Calculated properties

| formula | symmetry | system | functional | remark | change in work function (Φ − Φ$_{clean}$) [eV] |
|---|---|---|---|---|---|
| Ir | Fm-3m | solute Si on the (111) surface, unreconstructed, with the B step (close-packed, with a triangular microfacet), on the vicinal (332) surface with terraces 12.5 Å wide, one Si per 8.1 Å of step, with Si in place of a top-layer Ir atom in the terrace's middle | PBEsol | converged only to about 0.04 eV | -0.06 |
| Cu | Fm-3m | solute Ga on the (100) surface, unreconstructed, with the step along [011], on the vicinal (9 -1 1) surface with terraces 11.4 Å wide, one Ga per 7.6 Å of step, with Ga as an adatom on the terrace | PBEsol | converged only to about 0.04 eV | -0.08 |